Simulation summary

* MgPd5Cu2 in I4/mmm: r2SCAN CIE L* 82, a* (CIELAB colour) 1, color parameter b* 5, CIELAB chroma 5